PdPt2Sb2 (R-3m), (10-11) surface, 10.3 Å film
functional: r²SCAN
remark: doubtful
density of states within about 0.2 eV of the Fermi level: 0.373 states/eV per atom

MgRu2Ge2 (P4/mbm), Ru-site Fe (Fe_Ru), 1 in 12
functional: BEEF-vdW
density of states within about 0.4 eV of the Fermi level: 0.411 states/eV per atom

Rb2NiCl5 (I4mm), (100) surface, 14.1 Å film
functional: HSE
mean distance to the nearest neighbour: 2.517 Å
distance between the film's outermost nuclei: 13.65 Å
shortest distance between two atoms: 2.196 Å

MgY3Cu8 (Cm), Cu-site Ag (Ag_Cu) (site 3 of 4), 1 in 24
functional: GGA-PBEsol
substitution energy: 0.08 eV